## CH2CHCH adsorbed at 15.3 Si nm⁻² precoverage on the Ni-terminated δ-Ni2Si(100) surface (axes b<a<c), surface cell area 1.05 nm²
optB88-vdW//rev-vdW-DF2 results
remark: the same calculation in rev-vdW-DF2 missed its lab check on clean surfaces; the surface itself rearranges
E_f (vs. CH4(g), H2(g)): 2.31 eV
ΔΔE_ads vs. clean surface (positive = weaker binding): -0.55 eV

## CH2CHCHCH2-precovered Ru(0001) (2.0 CH2CHCHCH2 per nm²) with adsorbed CH2OH, surface cell area 1.02 nm²
optB88-vdW//rev-vdW-DF2 results
remark: the same calculation in rev-vdW-DF2 missed its lab check on clean surfaces
formation energy (gas-phase references: CH4, H2O, H2): 0.93 eV
ΔΔE_ads vs. clean surface (positive = weaker binding): 0.11 eV

## SiFI2 on the Mo/Si-terminated (110) surface of tetragonal MoSi2
optB88-vdW//rev-vdW-DF2 results
remark: the same calculation in rev-vdW-DF2 missed its lab check
reaction energy of formation from gaseous HF, SiH4, HI and H2: -5.25 eV

## SiH2I adsorbed on Co/Si-terminated CoSi(100) precovered with 13.7 Si per nm², 1.17 nm² cell
r²SCAN+rVV10//rev-vdW-DF2 results
remark: the same calculation in rev-vdW-DF2 missed its lab check on clean surfaces; the slab's lower magnetic state isn't used
formation energy (gas-phase references: SiH4, HI, H2): -1.67 eV
ΔΔE_ads vs. clean surface (positive = weaker binding): 1.35 eV

## CH2CHCH2-precovered Rh(111) (3.0 CH2CHCH2 per nm²) with adsorbed CH2, surface cell area 1.01 nm²
optB88-vdW//rev-vdW-DF2 results
remark: the same calculation in rev-vdW-DF2 missed its lab check on clean surfaces
E_f (vs. CH4(g), H2(g)): 0.90 eV
ΔΔE_ads vs. clean surface (positive = weaker binding): 0.15 eV

## N(CH3)2 adsorbed on Al-terminated γ-TiAl(110) precovered with 17.5 Al per nm², 1.37 nm² cell
RPBE//rev-vdW-DF2 results
remark: the same calculation in rev-vdW-DF2 missed its lab check on clean surfaces
formation energy (gas-phase references: CH4, NH3, H2): 1.56 eV
ΔΔE_ads vs. clean surface (positive = weaker binding): -0.40 eV

## SiH3SiH2 adsorbed on Si-terminated Mo3Si(110) precovered with 14.8 F per nm², surface cell area 1.35 nm²
r²SCAN+rVV10//rev-vdW-DF2 results
remark: the same calculation in rev-vdW-DF2 missed its lab check on clean surfaces; the surface itself rearranges; the layer rearranges into a higher form than its reference, and a lower one may exist; the layer has a lower arrangement that the search missed; may include a further rebuilding of the surface
E_f (vs. SiH4(g), H2(g)): -0.24 eV

## CH3CH2CH2C adsorbed on Co/Si-terminated CoSi2(110)
RPBE//rev-vdW-DF2 results
remark: the same calculation in rev-vdW-DF2 missed its lab check
E_f (vs. CH4(g), H2(g)): 3.79 eV

## COOH on Hf/N-terminated HfN(100)
optB88-vdW//rev-vdW-DF2 results
remark: the same calculation in rev-vdW-DF2 missed its lab check
formation energy (gas-phase references: H2O, CH4, H2): 0.29 eV

## PF surface species on a NiAl(100) slab with aluminum termination
optB88-vdW//rev-vdW-DF2 results
remark: the same calculation in rev-vdW-DF2 missed its lab check; some starts fell apart, so it may be short-lived
formation energy (gas-phase references: HF, PH3, H2): -2.29 eV

## Ir(C2H4)2Cp adsorbed on Ir(111) precovered with 1.9 (Cp) per nm², surface cell area 1.61 nm²
rev-vdW-DF2 results
remark: this method missed its lab check on clean surfaces; the layer has a lower arrangement that the search missed
formation energy (against Ir(C2H4)2Cp(g)): -1.00 eV

## an O vacancy near the interface of GeO2 on Ge(111), 1.4 Å into the amorphous GeO2 from interface 1, at a site bonded to 2 Ge, Fermi level at the VBM of Ge, against O2 molecules
r2SCAN results
remark: one site in one model; not converged with the cell's size; not checked against measurements
formation energy for a defect charge of +1: 4.74 eV

## O vacancy near the SiO2/Si(001) interface (model 3), 5.6 Å into the amorphous SiO2 from interface 1, site bonded to 2 Si, E_F at the VBM of Si, vs. O2 molecules
r2SCAN results
remark: one site in one model; includes a wider rearrangement of the stack; not converged with the cell's size; not checked against measurements
formation energy for a defect charge of +2: 7.04 eV

## interstitial H atom near the interface of Al0.5Ga0.5N strained in-plane to GaN(0001), 2.7 Å into the GaN from interface 1, the Ga face, (0001), of GaN against Al0.5Ga0.5N, bonded to 1 N at charge +1, bonded to 3 Ga at charge -1, Fermi level at the VBM of GaN, against H2 molecules
HSE06 results
remark: one site in one model; not checked against measurements
formation energy for a defect charge of +1: -0.70 eV
formation energy for a defect charge of 0: 3.02 eV

## CH2CCHC(CH2)O on Al/Ru-terminated RuAl(110)
optB88-vdW//rev-vdW-DF2 results
remark: the same calculation in rev-vdW-DF2 missed its lab check
formation energy (gas-phase references: CH4, H2O, H2): 4.51 eV

## PF surface species on a Mo5Si3(110) slab with silicon termination
rev-vdW-DF2 results
remark: this method missed its lab check
formation energy (gas-phase references: HF, PH3, H2): -1.40 eV

## SiCH3/TaSi2(10-12) (Si-terminated, Si precoverage 11.8 nm⁻²), surface cell area 1.53 nm²
optB88-vdW//rev-vdW-DF2 results
remark: the same calculation in rev-vdW-DF2 missed its lab check on clean surfaces; the surface itself rearranges
formation energy (gas-phase references: CH4, SiH4, H2): -0.11 eV
ΔΔE_ads vs. clean surface (positive = weaker binding): 0.31 eV

## BH2(ads) on Cl-precovered Mo(321) with an Cl areal density of 7.2 × 10^14 cm⁻², surface cell area 1.11 nm²
rev-vdW-DF2 results
remark: this method missed its lab check on clean surfaces; the layer rearranges into a higher form than its reference, and a lower one may exist
E_f (vs. BH3(g), H2(g)): -2.26 eV
ΔΔE_ads vs. clean surface (positive = weaker binding): 0.49 eV

## CH3NCH adsorbed on Si-terminated IrSi(011) (axes b < a < c) carrying 7.6 preadsorbed Si per nm², surface cell area 1.57 nm²
rev-vdW-DF2 results
remark: this method missed its lab check on clean surfaces
formation energy (gas-phase references: CH4, NH3, H2): 0.64 eV
ΔΔE_ads vs. clean surface (positive = weaker binding): -0.83 eV

## hydrogen interstitial close to the amorphous HfO2/amorphous Al2O3 interface, depth of 2.7 Å in amorphous HfO2 from interface 1, 1 O neighbor(s) in charge state +1, 2 Hf neighbor(s) in charge state -1, E_F = E_VBM of a-HfO2, referenced to molecular H2
r2SCAN results
remark: one site in one model; includes a wider rearrangement of the stack; its depth differs with its charge; not checked against measurements
formation energy for a defect charge of +1: -2.37 eV

## CH3C(O)CC(CH3)O adsorbate on the RhAl(110) slab with mixed Al–Rh termination and a pre-existing O adlayer of 5.9 atoms/nm², surface cell area 1.01 nm²
rev-vdW-DF2 results
remark: this method missed its lab check on clean surfaces; the surface itself rearranges
formation energy (gas-phase references: CH4, H2O, H2): 4.42 eV
ΔΔE_ads vs. clean surface (positive = weaker binding): 0.09 eV

## CCHCHCHC at Al-terminated ZrAl3(110) (D0₂₃ phase)
r²SCAN+rVV10//rev-vdW-DF2 results
remark: the same calculation in rev-vdW-DF2 missed its lab check
E_f (vs. CH4(g), H2(g)): 7.10 eV

## SiHI2 adsorbed on the mixed nickel/silicon-terminated (111) face of NiSi already covered with 2.6 PF3 species per square nanometer, surface cell area 1.16 nm²
optB88-vdW//rev-vdW-DF2 results
remark: the same calculation in rev-vdW-DF2 missed its lab check on clean surfaces; an adsorbed state may be short-lived
formation energy (gas-phase references: HI, SiH4, H2): -2.57 eV
ΔΔE_ads vs. clean surface (positive = weaker binding): 0.23 eV

## interstitial H near the interface of amorphous ZrO2 on amorphous Al2O3, 0.3 Å into the amorphous Al2O3 from interface 2, bonded to 1 O at charge +1, bonded to 2 Zr at charge -1, Fermi level at the VBM of amorphous ZrO2, against H2 molecules
r2SCAN results
remark: one site in one model; its depth differs with its charge; not checked against measurements
formation energy for a defect charge of +1: -2.23 eV

## near-interface P vacancy in a pseudomorphic In0.5Ga0.5P/GaAs(001) heterostructure, 3.5 Å into the In0.5Ga0.5P from interface 1, at a site bonded to 2 Ga + 2 In, Fermi level at the VBM of GaAs, against black P
r2SCAN results
remark: one site in one model; includes a wider rearrangement of the stack; not converged with the cell's size; not checked against measurements
formation energy for a defect charge of -3: 5.66 eV

## interstitial F in amorphous In-Ga-Zn oxide (In:Ga:Zn = 2:2:1), at a site where it rests at charge -1 as a fluoride ion, with F bonded to Zn at 2.00 Å, In at 2.20 Å, In at 2.47 Å, Fermi level at the conduction band minimum, against ½F2
DD-PBE0 results
remark: a learned potential made the glass; not checked against measurements; one site in one model; includes a lasting rearrangement of the glass
energy of formation for charge state -1: -3.57 eV

## Ti(N(CH3)2)2(HCl)N adsorbed at the N/Ti-terminated (100) facet of TiN
RPBE//rev-vdW-DF2 results
remark: the same calculation in rev-vdW-DF2 missed its lab check; some starts fell apart, so it may be short-lived
formation energy relative to Ti(s), CH4(g), NH3(g), HCl(g) and H2(g): 3.66 eV

## interstitial F in non-crystalline In-Zn oxide of metal ratio In:Zn = 1:5, site where it relaxes to a fluoride ion in the -1 charge state, d(F–Zn) = 1.96, 2.04, 2.10 Å, E_F = E_C, μ_F = ½E(F2)
HSE06 (relaxed in HSE06) results
remark: a learned potential made the glass; not checked against measurements; one site in one model
energy of formation for charge state -1: -2.67 eV

## Si vacancy near the interface of a ZrO2/SiO2 stack on Si(001), interface 1 (upper (001) face of Si, against SiO2), 1.7 Å into the Si, site coordinated by 4 Si, E_F at VBM of Si, Si reference
HSE06 results
remark: one site in one model; the defect moves or rebonds away from this site; not checked against measurements
formation energy for a defect charge of +2: 3.17 eV

## V_O near the a-SiO2/1L-MoS2 interface, 3.2 Å from interface 2 on the amorphous SiO2 side, site bound to 2 Si, Fermi energy at the valence band edge of the MoS2 monolayer, chemical potential from molecular O2
r²SCAN+rVV10 results
remark: one site in one model; not converged with the cell's size; not checked against measurements
formation energy for a defect charge of +2: 7.50 eV

## C at an interstitial site near the interface between (0001)-oriented 4H-SiC and its Al2O3 overlayer, 4.0 Å into the amorphous Al2O3 from interface 2, the C face, (000-1), of 4H-SiC against Al2O3, bonded to 1 Al + 2 O at charge +2, bonded to 5 Al at charge -4, Fermi level at the VBM of 4H-SiC, against graphite
HISS results
remark: one site in one model; includes a wider rearrangement of the stack; the defect moves or rebonds away from this site; its depth differs with its charge; not checked against measurements
formation energy for a defect charge of -4: 14.90 eV

## near-interface Ge vacancy in SiO2/Si0.5Ge0.5(001) (Si0.5Ge0.5 pseudomorphic to Si), interface 2, 3.3 Å into the Si0.5Ge0.5, site coordinated by 2 Ge and 2 Si, Fermi level at the valence-band maximum of Si0.5Ge0.5, relative to Ge
HSE06 results
remark: one site in one model; not converged with the cell's size; not checked against measurements
formation energy for a defect charge of +1: 3.77 eV